| formula | symmetry | system | theory | remark | result |
|---|---|---|---|---|---|
| gold chloride AuCl3 | P2_1/c | - | HSE06+D3 | - | calculated band-gap energy 2.6 eV |
| intermetallic BaZnPb6 | P4/mmm | - | HSE06 | - | mean density of states in a window of roughly ±0.2 eV centred on EF 0.383 states/eV per atom |
| potassium barium molybdenum sulfide KBaMo6S6 | P-6 | - | PBEsol | - | ΔHf -0.9 eV per atom |
| intermetallic MoCu3 | P6_3/mmc | in the MoCo3 lattice | TM | - | mean density of states in a window of roughly ±0.2 eV centred on EF 0.751 states/eV per atom |
| BiNbO4 | Cmcm | - | HSE06 | - | median optical transition energy 8.024 eV |
| C26H16O2 | P21/c | +3% biaxial strain in the (010) plane, other dimensions held | r2SCAN+D3(BJ)-ATM | - | hole effective mass mh* harmonically averaged over directions 2.430 mₑ; total energy per atom referenced to zero strain 0.950 meV atom⁻¹; average in-plane stress (tensile positive) 0.438 GPa |
| TiNbGe2Si2 | F222 | - | r2SCAN+SOC | - | ΔHf -0.4 eV per atom |
| MgGeSbAs | C2 | C2 ordering, 67% unlike pairs | r2SCAN | - | ΔE vs. I212121 order 0.001 meV atom⁻¹ |
| intermetallic Co3Pt5 | Cmmm | opposite spins on successive (100) layers | SOGGA11 | - | total magnetic moment per atom 0.0 μB/atom |
| intermetallic WCrPd4 | P4/mmm | - | PET-OMat-S (machine-learned potential) | not the ground state | second-order elastic constant C44 96.71 GPa; ν_VRH 0.289; longitudinal sound speed in the polycrystalline material 4.586 km s⁻¹; S-wave velocity of the polycrystalline material 2.498 km s⁻¹; θD from elastic constants 337.9 K |
| niobium ruthenium oxide NbRuO4 | Cmmm | - | PET-OMat-S (machine-learned potential) | - | atomic volume 12 Å^3/atom |
| intermetallic V2Rh2In | I4/mmm | - | PBEsol | - | atomic volume 15 Å^3/atom |